DFT results

## clean β-Ga2O3(010) surface, surface Ga atom (bonded to 3 O, and to C of the adsorbate; 0.1 Å above the adsorbate-free surface's top heavy atom) beside reacted ZnEt2 (split into C2H5Zn (on Ga and O) and C2H5 (on Ga)), at a coverage of 0.73/nm²
PBEsol ΔSCF on r2SCAN+rVV10 geometries results
remark: its lab check passed, but had no case like this; the surface is metastable, as it has a lower form; other products may be lower
Ga 2p3/2 CLS relative to the substrate component: -0.37 eV